Relaxed structures from a DFT study of interstitial O at the C core of the basal 30° Shockley partial in SiC (P63mc)

They can include metastable forms and reference structures, such as a clean host or a free molecule. Learned potentials proposed many of the starting structures, and made any amorphous part.

The defect in the dipole's cell (C448OSi448, charge +1, net moment 1 μB), relaxed in r2SCAN:
897
Lattice="19.1785 -20.1684 -0.681 18.2296 20.1684 0.7312 0 0 12.3107" pbc="T T T"
C 15.352 -0.332 0.044
Si 11.759 0.262 0.031
C 19.051 -2.834 0.143
Si 20.818 -2.2 0.121
C 17.272 -17.957 0.196
Si 20.837 -17.332 0.202
C 20.897 -5.353 0.234
Si 19.106 -4.729 0.218
C 13.719 -2.852 0.245
C 24.432 -2.8 0.178
Si 15.478 -2.221 0.168
Si 26.209 -2.137 0.192
C 10.055 -0.486 0.15
C 15.553 -15.434 0.285
C 20.89 -15.442 0.253
Si 19.114 -14.809 0.261
C 19.142 -12.913 0.29
C 24.5 -12.924 0.317
Si 15.585 -12.287 0.321
Si 20.926 -12.289 0.291
C 15.592 -10.401 0.319
C 20.933 -10.398 0.3
Si 17.369 -9.771 0.297
Si 22.714 -9.762 0.321
C 12.035 -7.887 0.348
C 17.36 -7.877 0.277
C 22.706 -7.861 0.314
Si 15.581 -7.259 0.29
Si 20.919 -7.244 0.278
C 15.556 -5.371 0.257
Si 13.776 -4.75 0.297
Si 24.474 -4.696 0.273
C 13.807 -12.902 0.361
C 10.258 -10.388 0.423
C 26.288 -10.403 0.384
Si 12.038 -9.773 0.37
Si 10.259 -7.279 0.409
Si 26.285 -7.21 0.39
C 10.256 -5.396 0.413
C 26.281 -5.299 0.356
Si 10.206 -2.331 0.426
Si 28.071 -9.766 0.451
C 28.067 -7.855 0.476
Si 8.476 -4.808 0.525
Si 29.895 -4.698 0.543
C 31.673 -5.35 0.598
C 8.474 -2.949 0.608
C 29.941 -2.801 0.604
C 3.22 -2.845 0.684
Si 4.994 -2.222 0.678
Si 31.754 -2.191 0.692
C 5.087 -0.324 0.776
C 31.881 -0.297 0.84
Si 3.33 0.313 0.794
Si 35.422 0.321 0.844
Si 30.143 0.344 0.911
C 3.433 2.203 0.883
Si 8.57 0.282 0.974
C 8.818 2.138 1.042
C 30.203 2.243 1.025
Si 7.03 2.81 0.964
Si 33.74 2.845 0.963
C 7.083 4.695 1.007
Si 5.298 5.346 0.972
Si 7.11 7.863 1.043
Si 28.481 2.972 1.14
Si 10.694 5.295 1.126
Si 32.018 5.375 1.068
C 10.688 7.208 1.124
C 12.492 4.677 1.25
C 28.491 4.828 1.161
Si 26.711 5.421 1.238
C 26.709 7.299 1.23
Si 12.472 7.853 1.203
Si 28.489 7.905 1.17
C 12.464 9.752 1.214
Si 24.927 10.398 1.227
C 24.93 12.283 1.224
Si 12.473 12.924 1.249
C 24.998 2.253 1.311
Si 12.515 2.781 1.343
C 17.864 4.724 1.348
C 23.183 4.753 1.317
Si 16.078 5.349 1.317
Si 21.405 5.372 1.336
C 16.052 7.244 1.278
C 21.384 7.264 1.306
Si 17.829 7.876 1.3
Si 23.155 7.896 1.282
C 17.818 9.764 1.292
C 23.15 9.777 1.266
Si 14.249 10.39 1.261
Si 19.597 10.398 1.293
C 14.253 12.29 1.283
C 19.603 12.292 1.304
Si 17.827 12.914 1.312
Si 23.156 12.903 1.276
C 17.853 14.804 1.346
C 23.172 14.786 1.314
Si 16.081 15.438 1.343
Si 21.408 15.429 1.349
Si 25.074 0.353 1.431
C 14.329 2.186 1.407
C 19.703 2.215 1.417
Si 17.916 2.836 1.413
Si 23.224 2.865 1.365
C 16.133 17.334 1.406
Si 17.922 17.964 1.427
C 18.045 -0.323 1.547
C 23.342 -0.297 1.517
Si 19.801 0.32 1.517
C 18.005 19.859 1.506
C 12.635 -0.359 1.647
Si 14.431 0.294 1.57
C 19.933 -17.958 1.727
Si 18.167 -17.328 1.743
C 16.387 -2.846 1.706
C 21.73 -2.823 1.683
Si 18.147 -2.211 1.665
Si 23.502 -2.181 1.681
C 18.217 -15.438 1.795
Si 16.447 -14.805 1.823
Si 21.788 -14.811 1.803
C 21.818 -12.914 1.83
Si 18.252 -12.289 1.832
C 18.26 -10.401 1.835
Si 20.039 -9.767 1.835
C 14.697 -7.882 1.839
C 20.031 -7.871 1.819
Si 18.248 -7.253 1.808
C 18.224 -5.364 1.768
C 23.582 -5.334 1.814
Si 16.441 -4.74 1.777
Si 21.783 -4.718 1.767
C 27.207 -2.721 1.813
Si 12.823 -2.24 1.791
C 16.472 -12.912 1.852
Si 12.925 -12.276 1.91
Si 23.604 -12.29 1.853
C 12.929 -10.397 1.901
C 23.61 -10.395 1.868
Si 14.704 -9.773 1.862
Si 25.394 -9.758 1.913
C 25.388 -7.847 1.918
Si 12.918 -7.271 1.876
Si 23.598 -7.229 1.857
C 12.899 -5.384 1.856
Si 27.191 -4.653 1.901
Si 9.366 -9.774 1.97
C 9.364 -7.894 1.955
Si 7.586 -7.287 2.029
Si 28.966 -7.222 2.033
Si 11.121 -4.775 1.951
C 11.077 -2.866 1.974
C 7.591 -5.414 2.064
C 28.976 -5.317 2.051
Si 5.831 -4.759 2.122
Si 29.052 -2.159 2.144
Si 32.581 -4.722 2.162
C 5.86 -2.862 2.195
C 32.633 -2.825 2.231
Si 7.634 -2.269 2.186
Si 2.344 -2.209 2.233
Si 34.432 -2.201 2.272
C 2.422 -0.313 2.312
Si 0.667 0.32 2.327
Si 27.635 0.55 2.345
C 7.72 -0.376 2.423
C 34.523 -0.305 2.372
Si 5.969 0.294 2.354
Si 32.763 0.33 2.405
Si 4.331 2.829 2.446
C 29.274 -0.293 2.455
C 6.108 2.183 2.469
C 32.846 2.22 2.497
C 4.39 4.719 2.496
Si 31.093 2.862 2.566
C 9.789 4.653 2.637
C 31.126 4.751 2.613
Si 7.997 5.318 2.569
C 8.007 7.225 2.588
C 27.62 2.369 2.703
Si 9.775 2.746 2.65
Si 29.371 5.419 2.692
C 29.377 7.297 2.7
Si 9.792 7.853 2.654
C 9.787 9.756 2.679
Si 11.57 10.394 2.744
Si 25.852 2.918 2.821
C 25.828 4.792 2.794
Si 13.396 5.329 2.79
Si 24.055 5.397 2.84
C 13.375 7.229 2.755
C 18.721 7.254 2.845
C 24.044 7.282 2.818
Si 15.155 7.866 2.805
Si 20.494 7.883 2.843
Si 25.818 7.903 2.775
C 15.144 9.758 2.805
C 20.486 9.769 2.83
C 25.816 9.779 2.758
Si 16.926 10.394 2.829
Si 22.262 10.399 2.811
C 11.57 12.3 2.772
C 16.932 12.291 2.845
C 22.267 12.288 2.817
Si 15.153 12.916 2.832
Si 20.494 12.913 2.845
C 11.598 2.134 2.885
C 22.356 2.23 2.922
Si 15.24 2.824 2.932
Si 20.578 2.847 2.941
C 15.19 4.712 2.856
C 20.527 4.735 2.885
Si 18.747 5.361 2.88
C 15.179 14.808 2.866
C 20.516 14.8 2.88
Si 18.748 15.435 2.896
C 26.053 -0.247 2.985
Si 22.446 0.335 3.035
C 17.036 2.205 2.96
C 18.794 17.33 2.957
C 15.399 -0.337 3.094
C 20.698 -0.312 3.075
Si 17.148 0.31 3.064
C 19.05 -2.835 3.219
Si 15.496 -2.225 3.234
Si 20.816 -2.199 3.199
C 17.271 -17.956 3.273
Si 20.83 -17.329 3.281
C 20.886 -15.44 3.332
Si 19.111 -14.807 3.34
C 15.567 -5.379 3.333
C 20.896 -5.354 3.312
Si 19.107 -4.73 3.295
C 13.748 -2.872 3.308
C 24.448 -2.787 3.254
Si 26.236 -2.117 3.276
Si 11.778 0.25 3.263
C 15.554 -15.433 3.362
C 13.807 -12.903 3.439
C 19.141 -12.912 3.368
C 24.499 -12.921 3.394
Si 15.586 -12.289 3.398
Si 20.925 -12.288 3.369
C 15.594 -10.404 3.395
C 20.933 -10.397 3.378
Si 12.038 -9.778 3.447
Si 17.371 -9.773 3.375
Si 22.714 -9.762 3.4
C 12.035 -7.896 3.426
C 17.364 -7.88 3.354
C 22.706 -7.862 3.392
Si 15.586 -7.265 3.367
Si 20.919 -7.244 3.356
C 26.283 -5.299 3.432
Si 13.79 -4.764 3.369
Si 24.48 -4.689 3.35
C 10.257 -10.389 3.502
C 26.288 -10.401 3.462
Si 28.071 -9.765 3.528
Si 10.254 -7.297 3.483
Si 26.285 -7.21 3.467
C 10.248 -5.428 3.492
C 28.067 -7.854 3.553
Si 8.476 -4.805 3.6
Si 29.894 -4.699 3.626
Si 10.225 -2.328 3.607
C 31.673 -5.35 3.677
C 8.474 -2.931 3.684
C 29.937 -2.803 3.694
C 3.212 -2.846 3.758
Si 4.983 -2.223 3.752
Si 31.749 -2.187 3.777
C 5.047 -0.327 3.851
C 31.862 -0.293 3.936
Si 3.306 0.315 3.867
Si 35.423 0.322 3.923
Si 8.575 0.265 3.952
Si 30.103 0.353 4.006
C 3.42 2.205 3.964
Si 7.027 2.811 4.042
Si 33.74 2.847 4.04
Si 5.296 5.348 4.05
C 8.808 2.143 4.116
C 30.206 2.241 4.109
C 7.08 4.699 4.085
Si 32.019 5.374 4.145
Si 7.11 7.865 4.121
C 10.211 -0.512 4.166
Si 28.475 2.928 4.227
C 28.487 4.804 4.242
Si 10.703 5.306 4.199
C 10.692 7.216 4.201
Si 28.487 7.905 4.248
C 12.505 4.689 4.32
Si 26.713 5.415 4.316
C 26.71 7.295 4.307
Si 12.475 7.856 4.279
C 12.466 9.754 4.292
C 23.149 9.774 4.344
Si 14.25 10.391 4.338
Si 24.925 10.395 4.306
C 24.927 12.276 4.306
Si 12.473 12.924 4.326
C 24.998 2.262 4.385
Si 12.544 2.799 4.405
Si 23.224 2.865 4.44
C 17.866 4.725 4.426
C 23.182 4.753 4.394
Si 16.08 5.35 4.393
Si 21.405 5.372 4.413
C 16.052 7.245 4.355
C 21.383 7.264 4.383
Si 17.829 7.876 4.377
Si 23.154 7.894 4.36
C 17.818 9.764 4.369
Si 19.597 10.398 4.371
C 14.254 12.291 4.361
C 19.603 12.291 4.382
Si 17.827 12.914 4.39
Si 23.156 12.904 4.353
C 17.853 14.804 4.424
C 23.171 14.788 4.388
Si 16.081 15.438 4.421
Si 21.405 15.428 4.425
Si 25.112 0.37 4.492
C 14.361 2.19 4.476
C 19.706 2.215 4.495
Si 17.921 2.836 4.489
C 16.133 17.333 4.484
Si 17.921 17.964 4.505
C 18.05 -0.321 4.627
C 23.361 -0.288 4.578
Si 14.546 0.296 4.625
Si 19.803 0.32 4.596
C 18.004 19.86 4.586
Si 18.151 -2.21 4.744
C 12.854 -0.374 4.697
C 19.932 -17.959 4.808
Si 18.165 -17.328 4.823
C 18.227 -5.365 4.847
Si 21.785 -4.716 4.843
C 16.393 -2.847 4.784
C 21.733 -2.82 4.758
Si 23.506 -2.173 4.753
C 18.216 -15.439 4.874
Si 16.446 -14.805 4.902
Si 21.787 -14.809 4.88
C 16.471 -12.912 4.931
C 21.818 -12.913 4.907
Si 18.252 -12.29 4.911
Si 23.605 -12.291 4.931
C 18.261 -10.402 4.914
C 23.611 -10.395 4.947
Si 14.71 -9.78 4.939
Si 20.04 -9.768 4.914
C 14.709 -7.896 4.916
C 20.031 -7.872 4.897
Si 18.25 -7.255 4.887
Si 23.598 -7.229 4.934
C 12.932 -5.425 4.93
C 23.583 -5.334 4.888
Si 16.445 -4.742 4.854
C 27.198 -2.73 4.894
Si 12.883 -2.269 4.853
Si 12.925 -12.276 4.988
C 12.93 -10.398 4.98
Si 25.394 -9.757 4.991
C 9.363 -7.897 5.037
C 25.389 -7.846 4.996
Si 12.934 -7.294 4.951
Si 11.16 -4.848 5.01
Si 27.189 -4.657 4.98
C 11.177 -3.017 5.012
Si 9.365 -9.777 5.051
Si 7.587 -7.285 5.106
Si 28.965 -7.224 5.111
C 7.589 -5.411 5.138
C 28.973 -5.321 5.129
Si 5.826 -4.761 5.197
Si 32.583 -4.723 5.239
Si 7.6 -2.258 5.234
Si 29.023 -2.147 5.223
C 5.842 -2.871 5.268
C 32.638 -2.827 5.307
Si 2.346 -2.209 5.312
Si 34.434 -2.201 5.349
C 7.605 -0.364 5.379
C 2.427 -0.313 5.399
C 34.53 -0.306 5.448
Si 0.667 0.319 5.411
Si 5.917 0.304 5.413
C 29.163 -0.262 5.516
Si 32.775 0.331 5.475
C 6.098 2.189 5.544
Si 4.327 2.835 5.523
C 32.85 2.221 5.575
Si 31.097 2.864 5.64
C 4.388 4.722 5.573
Si 8.004 5.316 5.641
Si 9.808 2.749 5.689
C 9.802 4.658 5.706
C 31.128 4.753 5.69
C 8.01 7.224 5.665
Si 9.794 7.856 5.73
C 27.591 2.373 5.776
Si 29.372 5.421 5.761
C 13.376 7.231 5.834
C 29.378 7.298 5.775
C 9.788 9.758 5.756
C 25.816 9.777 5.837
Si 11.571 10.395 5.822
C 10.262 -0.52 5.914
C 11.649 2.154 5.934
Si 25.837 2.928 5.896
C 15.194 4.715 5.935
C 25.822 4.798 5.874
Si 13.402 5.332 5.867
Si 24.051 5.399 5.918
C 18.721 7.254 5.923
C 24.042 7.283 5.896
Si 15.156 7.867 5.883
Si 20.494 7.883 5.921
Si 25.818 7.902 5.853
C 15.145 9.759 5.883
C 20.486 9.769 5.908
Si 16.926 10.394 5.906
Si 22.262 10.4 5.889
C 11.57 12.301 5.85
C 16.932 12.29 5.923
C 22.268 12.29 5.895
Si 15.153 12.915 5.91
Si 20.494 12.913 5.923
C 15.18 14.807 5.944
C 25.947 -0.284 6.041
C 17.044 2.207 6.04
C 22.36 2.23 6.001
Si 15.251 2.828 6.007
Si 20.58 2.847 6.02
C 20.528 4.735 5.964
Si 18.747 5.36 5.959
C 20.516 14.801 5.959
Si 18.748 15.435 5.974
C 18.795 17.33 6.036
Si 11.898 0.266 6.145
Si 22.457 0.336 6.106
Si 27.59 0.554 6.139
C 15.431 -0.334 6.19
C 20.705 -0.311 6.154
Si 17.169 0.312 6.155
C 19.052 -2.833 6.299
C 24.431 -2.799 6.334
Si 15.511 -2.224 6.318
Si 20.819 -2.199 6.277
Si 26.208 -2.136 6.348
C 17.271 -17.957 6.353
Si 20.833 -17.331 6.36
C 15.553 -15.434 6.442
C 20.889 -15.442 6.41
Si 19.113 -14.808 6.418
C 19.142 -12.913 6.446
Si 20.926 -12.289 6.448
C 17.366 -7.881 6.433
Si 15.588 -7.266 6.445
Si 20.92 -7.244 6.434
C 15.572 -5.38 6.412
C 20.898 -5.353 6.39
Si 13.796 -4.768 6.445
Si 19.108 -4.729 6.374
Si 24.473 -4.695 6.429
C 13.765 -2.876 6.393
C 13.806 -12.903 6.518
C 24.504 -12.927 6.471
Si 15.586 -12.289 6.478
C 15.594 -10.405 6.476
C 20.933 -10.398 6.457
C 26.289 -10.403 6.54
Si 12.038 -9.778 6.526
Si 17.371 -9.774 6.454
Si 22.715 -9.762 6.478
C 12.036 -7.896 6.504
C 22.707 -7.861 6.47
Si 26.285 -7.21 6.546
C 26.281 -5.299 6.511
Si 10.264 -2.332 6.479
C 10.257 -10.39 6.581
Si 28.071 -9.766 6.606
C 28.067 -7.855 6.632
Si 10.254 -7.296 6.566
C 10.252 -5.425 6.566
Si 8.484 -4.793 6.659
Si 29.895 -4.698 6.699
C 8.498 -2.911 6.715
C 31.673 -5.35 6.754
C 3.218 -2.845 6.838
C 29.941 -2.801 6.759
Si 4.99 -2.222 6.828
Si 31.754 -2.191 6.848
Si 8.681 0.245 6.768
C 5.072 -0.328 6.946
C 31.881 -0.297 6.995
Si 3.321 0.313 6.958
Si 35.421 0.321 7.003
C 3.426 2.203 7.043
Si 30.143 0.345 7.066
Si 7.051 2.791 7.102
Si 33.74 2.846 7.12
Si 5.304 5.34 7.125
C 8.861 2.117 7.152
C 30.203 2.243 7.18
C 7.095 4.684 7.157
Si 32.018 5.375 7.224
Si 7.112 7.863 7.197
Si 28.481 2.972 7.295
C 28.491 4.828 7.316
Si 10.709 5.313 7.269
C 10.694 7.219 7.278
Si 28.488 7.903 7.326
C 12.506 4.688 7.4
Si 26.71 5.42 7.393
C 16.052 7.245 7.434
C 26.709 7.298 7.385
Si 12.476 7.858 7.358
Si 23.154 7.895 7.438
C 12.466 9.755 7.37
C 17.818 9.764 7.447
C 23.15 9.775 7.422
Si 14.25 10.391 7.416
Si 19.596 10.398 7.449
Si 24.926 10.397 7.385
C 14.254 12.291 7.439
C 24.928 12.28 7.385
Si 12.473 12.924 7.404
Si 23.157 12.905 7.432
C 24.998 2.253 7.467
Si 12.552 2.799 7.469
Si 23.223 2.865 7.521
C 17.865 4.725 7.506
C 23.182 4.753 7.473
Si 16.079 5.351 7.474
Si 21.405 5.372 7.492
C 21.384 7.264 7.462
Si 17.829 7.876 7.456
C 19.603 12.291 7.46
Si 17.827 12.914 7.468
C 17.852 14.804 7.503
C 23.173 14.79 7.468
Si 16.08 15.438 7.5
Si 21.407 15.429 7.503
Si 25.073 0.353 7.587
C 14.361 2.192 7.551
C 19.706 2.216 7.575
Si 17.921 2.837 7.57
C 16.132 17.334 7.563
Si 17.921 17.964 7.585
C 12.784 -0.361 7.729
C 18.056 -0.32 7.716
C 23.341 -0.297 7.674
Si 14.524 0.3 7.69
Si 19.807 0.321 7.68
C 18.003 19.859 7.668
C 21.729 -2.822 7.84
Si 18.154 -2.209 7.827
Si 23.501 -2.181 7.837
C 19.935 -17.96 7.886
Si 18.168 -17.329 7.9
C 18.227 -5.365 7.926
Si 16.445 -4.74 7.934
Si 21.783 -4.717 7.923
C 16.395 -2.845 7.869
Si 12.871 -2.252 7.913
C 18.217 -15.44 7.952
Si 16.447 -14.805 7.98
Si 21.794 -14.815 7.957
C 16.472 -12.912 8.009
C 21.821 -12.917 7.985
Si 18.253 -12.29 7.989
Si 23.608 -12.295 8.008
C 18.261 -10.402 7.993
C 23.611 -10.398 8.024
Si 14.706 -9.774 8.017
Si 20.04 -9.768 7.991
C 14.7 -7.884 7.994
C 20.031 -7.872 7.975
Si 12.922 -7.275 8.028
Si 18.25 -7.254 7.965
Si 23.598 -7.23 8.013
C 12.91 -5.39 8.006
C 23.582 -5.334 7.97
C 27.207 -2.721 7.968
Si 12.925 -12.275 8.067
C 12.929 -10.396 8.059
Si 9.365 -9.774 8.129
Si 25.394 -9.759 8.069
C 9.364 -7.893 8.117
C 25.388 -7.848 8.074
Si 11.137 -4.786 8.072
Si 27.191 -4.653 8.057
C 11.114 -2.88 8.056
Si 7.59 -7.277 8.182
Si 28.966 -7.222 8.189
C 7.6 -5.394 8.211
C 28.976 -5.318 8.206
Si 5.835 -4.754 8.271
Si 32.581 -4.722 8.318
C 5.875 -2.856 8.338
Si 7.651 -2.261 8.28
Si 29.052 -2.159 8.299
C 32.633 -2.825 8.386
Si 2.349 -2.209 8.39
Si 34.431 -2.201 8.428
C 7.822 -0.367 8.378
C 2.431 -0.314 8.478
C 34.521 -0.306 8.529
Si 0.672 0.318 8.489
Si 6.028 0.292 8.47
Si 27.635 0.55 8.5
C 29.274 -0.293 8.61
Si 32.762 0.33 8.561
C 6.133 2.172 8.61
Si 4.346 2.821 8.595
C 4.399 4.711 8.649
C 32.846 2.22 8.653
Si 9.814 2.775 8.737
Si 31.093 2.862 8.722
Si 8.004 5.313 8.717
C 8.01 7.221 8.742
C 9.806 4.665 8.775
C 31.126 4.751 8.769
Si 29.371 5.419 8.848
Si 9.794 7.852 8.809
C 9.788 9.755 8.835
C 27.62 2.369 8.858
Si 13.397 5.331 8.948
C 13.374 7.23 8.913
C 29.377 7.297 8.857
Si 25.819 7.903 8.931
C 25.817 9.779 8.914
Si 11.57 10.394 8.9
C 11.57 12.3 8.928
C 11.633 2.133 9.005
Si 25.852 2.918 8.977
C 15.189 4.713 9.015
C 20.527 4.736 9.043
C 25.828 4.792 8.95
Si 18.746 5.361 9.038
Si 24.055 5.397 8.996
C 18.721 7.254 9.001
C 24.044 7.282 8.974
Si 15.155 7.867 8.962
Si 20.494 7.883 8.999
C 15.144 9.758 8.961
C 20.486 9.769 8.986
Si 16.926 10.394 8.984
Si 22.261 10.4 8.966
C 16.932 12.29 9.001
C 22.267 12.289 8.972
Si 15.153 12.916 8.988
Si 20.494 12.913 9
C 15.178 14.808 9.022
C 20.517 14.801 9.036
C 26.053 -0.247 9.141
C 17.035 2.206 9.12
C 22.355 2.23 9.08
Si 15.242 2.826 9.09
Si 20.577 2.848 9.1
Si 18.748 15.435 9.052
C 18.798 17.33 9.113
O 10.41 -0.504 9.173
C 20.697 -0.311 9.238
Si 11.94 0.28 9.209
Si 17.147 0.311 9.234
Si 22.446 0.335 9.194
C 15.39 -0.331 9.269
C 17.272 -17.957 9.429
Si 20.841 -17.335 9.436
C 19.049 -2.833 9.381
C 24.448 -2.787 9.41
Si 15.495 -2.221 9.396
Si 20.816 -2.199 9.358
Si 26.236 -2.117 9.432
C 15.554 -15.434 9.518
C 20.893 -15.445 9.486
Si 19.116 -14.81 9.495
C 19.143 -12.914 9.523
C 24.505 -12.931 9.549
Si 20.927 -12.29 9.524
C 20.933 -10.399 9.534
Si 17.37 -9.772 9.531
C 17.362 -7.878 9.51
C 22.706 -7.863 9.547
Si 15.584 -7.261 9.522
Si 20.919 -7.244 9.512
C 15.562 -5.373 9.489
C 20.896 -5.353 9.469
Si 13.786 -4.755 9.524
Si 19.106 -4.729 9.453
Si 24.48 -4.689 9.506
C 13.74 -2.86 9.468
C 13.808 -12.902 9.595
Si 15.586 -12.288 9.555
C 15.593 -10.401 9.553
C 26.289 -10.404 9.617
Si 12.037 -9.772 9.603
Si 22.715 -9.763 9.555
C 12.033 -7.884 9.581
Si 10.255 -7.279 9.638
Si 26.286 -7.21 9.622
C 10.252 -5.392 9.637
C 26.283 -5.299 9.587
Si 10.251 -2.335 9.615
C 10.258 -10.386 9.658
Si 28.071 -9.767 9.683
C 28.067 -7.856 9.709
Si 8.48 -4.778 9.742
Si 8.922 0.296 9.728
C 31.673 -5.351 9.832
Si 29.894 -4.699 9.781
C 8.485 -2.864 9.812
C 29.936 -2.803 9.849
C 3.228 -2.842 9.91
Si 5.008 -2.224 9.901
Si 31.748 -2.187 9.932
C 5.125 -0.329 9.996
Si 3.348 0.31 10.02
C 31.861 -0.293 10.091
Si 35.424 0.321 10.079
C 3.439 2.199 10.116
Si 30.102 0.353 10.161
C 8.881 2.124 10.196
Si 7.059 2.776 10.171
Si 33.74 2.846 10.196
C 7.101 4.674 10.234
Si 5.308 5.334 10.203
C 30.205 2.241 10.264
Si 32.019 5.375 10.301
Si 7.112 7.861 10.276
Si 28.475 2.928 10.382
C 28.487 4.804 10.398
Si 10.698 5.3 10.359
C 10.689 7.21 10.359
Si 12.473 7.853 10.437
Si 28.488 7.907 10.404
C 12.464 9.752 10.448
C 24.998 2.262 10.541
C 12.496 4.682 10.477
C 23.182 4.754 10.55
Si 26.713 5.415 10.471
C 16.051 7.244 10.512
C 21.384 7.265 10.539
C 26.711 7.296 10.463
Si 17.828 7.875 10.534
Si 23.155 7.896 10.515
C 17.818 9.764 10.525
C 23.15 9.777 10.499
Si 14.249 10.39 10.494
Si 19.596 10.398 10.527
Si 24.927 10.399 10.46
C 14.253 12.29 10.517
C 19.603 12.291 10.538
C 24.93 12.284 10.458
Si 12.472 12.924 10.482
Si 17.827 12.914 10.546
Si 23.157 12.904 10.505
C 23.174 14.789 10.538
Si 25.113 0.37 10.648
C 14.34 2.19 10.633
Si 12.53 2.795 10.569
Si 23.225 2.866 10.596
C 17.863 4.724 10.584
Si 16.076 5.348 10.553
Si 21.405 5.373 10.569
C 17.853 14.804 10.58
Si 16.081 15.438 10.577
Si 21.41 15.43 10.579
C 16.134 17.333 10.639
C 23.362 -0.289 10.735
C 19.701 2.215 10.654
Si 17.914 2.836 10.65
Si 17.923 17.964 10.661
C 18.006 19.859 10.743
C 12.708 -0.353 10.824
C 18.035 -0.321 10.795
Si 14.476 0.299 10.786
Si 19.795 0.32 10.759
C 16.379 -2.841 10.949
C 21.734 -2.82 10.915
Si 18.143 -2.21 10.905
Si 23.507 -2.174 10.909
C 19.938 -17.961 10.961
Si 18.169 -17.33 10.977
C 18.218 -15.44 11.028
Si 21.793 -14.813 11.034
Si 18.246 -7.252 11.042
C 18.221 -5.363 11.003
C 23.583 -5.335 11.044
Si 16.437 -4.737 11.013
Si 21.785 -4.716 10.999
C 27.198 -2.731 11.049
Si 12.85 -2.243 11.004
Si 16.447 -14.805 11.057
C 16.472 -12.912 11.086
C 21.821 -12.916 11.062
Si 12.925 -12.273 11.143
Si 18.253 -12.29 11.066
Si 23.607 -12.294 11.085
C 12.928 -10.393 11.135
C 18.26 -10.401 11.069
C 23.611 -10.397 11.101
Si 14.705 -9.772 11.095
Si 20.039 -9.768 11.068
Si 25.394 -9.759 11.146
C 14.698 -7.882 11.071
C 20.029 -7.871 11.053
Si 12.921 -7.27 11.108
Si 23.598 -7.23 11.089
C 12.906 -5.385 11.085
Si 27.189 -4.657 11.135
Si 9.367 -9.768 11.205
C 9.367 -7.883 11.191
C 25.389 -7.847 11.151
Si 11.134 -4.782 11.159
C 11.106 -2.883 11.151
Si 7.589 -7.276 11.256
Si 28.965 -7.224 11.267
C 7.595 -5.394 11.287
C 28.974 -5.321 11.285
C 9.066 -0.427 11.324
Si 5.822 -4.77 11.353
Si 32.583 -4.723 11.394
C 5.836 -2.888 11.425
Si 7.593 -2.307 11.444
Si 29.023 -2.147 11.378
C 32.638 -2.828 11.461
Si 2.356 -2.209 11.465
Si 34.434 -2.201 11.504
C 2.445 -0.314 11.545
C 34.529 -0.306 11.602
Si 0.678 0.317 11.561
Si 5.992 0.303 11.567
Si 32.774 0.331 11.63
C 29.163 -0.262 11.671
C 6.134 2.185 11.69
C 32.85 2.221 11.73
Si 4.345 2.827 11.673
C 4.397 4.715 11.727
C 7.65 -0.447 11.803
Si 31.097 2.864 11.795
C 31.128 4.753 11.845
Si 8 5.309 11.799
C 8.008 7.219 11.82
C 27.592 2.373 11.931
Si 9.791 2.723 11.862
C 9.788 4.638 11.864
Si 29.372 5.421 11.916
C 29.378 7.299 11.93
Si 9.791 7.851 11.888
C 9.787 9.754 11.913
C 25.822 4.799 12.029
Si 13.391 5.324 12.029
C 13.372 7.225 11.991
Si 15.153 7.865 12.04
Si 25.819 7.905 12.007
C 15.143 9.757 12.038
C 25.818 9.782 11.991
Si 11.569 10.393 11.978
Si 22.262 10.401 12.044
C 11.569 12.299 12.006
C 22.268 12.291 12.049
C 11.611 2.147 12.098
Si 25.838 2.929 12.051
C 15.185 4.709 12.093
C 20.528 4.735 12.119
Si 18.747 5.36 12.115
Si 24.052 5.401 12.073
C 18.721 7.254 12.078
C 24.043 7.285 12.051
Si 20.495 7.884 12.076
C 20.486 9.77 12.063
Si 16.925 10.393 12.062
C 16.932 12.29 12.079
Si 15.153 12.915 12.066
Si 20.495 12.914 12.077
C 15.179 14.806 12.099
C 20.519 14.803 12.113
Si 18.75 15.436 12.129
C 25.948 -0.284 12.197
C 17.025 2.204 12.199
C 22.359 2.23 12.156
Si 15.229 2.821 12.173
Si 20.579 2.847 12.176
C 18.801 17.331 12.189
C 20.705 -0.312 12.308
Si 17.124 0.31 12.314
Si 22.457 0.335 12.26
Si 27.59 0.554 12.294
